{"formula": "pristine platinum (111) substrate", "case": "surface Pt atom (bonded to 9 Pt, and to Si of the adsorbate; 0.2 Å above the adsorbate-free surface's top heavy atom) beside the adsorbed product of the step SiMe3(NMe2) → SiMe3* + NMe2*, surface concentration Γ = 0.94 nm⁻²", "xc": "r²SCAN ΔSCF on r²SCAN+rVV10 geometries", "remark": "its lab check passed, but had no case like this; the program warned about the relaxation's electronic state; the product may have lower forms", "core-level Pt 4f7/2 binding energy (from the Fermi level, calibrated to one measured line) [eV]": 71.45, "core-level Pt 4f7/2 binding-energy shift (relative to the substrate's own line) [eV]": 0.39, "initial-state part of the Pt 4f7/2 shift (relative to the substrate's own line) [eV]": -0.09, "final-state (screening) part of the Pt 4f7/2 shift (relative to the substrate's own line) [eV]": 0.48}